Calculated properties

The etch step (*O)2SiF2 + HF(g) + H2O(g) → (*O)SiF3 + *OH + H2O(g) (HF breaking the Si-O back bond, with H2O as the proton's relay) on OH-terminated α-quartz SiO$_{2}$(0001) (9.7 geminal silanols/nm²) (surface unit cell of 1.44 nm²) was studied in ωB97M-V//r2SCAN+rVV10 (remark: not checked against measurements; a better way to the gas may need less), where its desorption energy of the gaseous product equals 0.56 eV.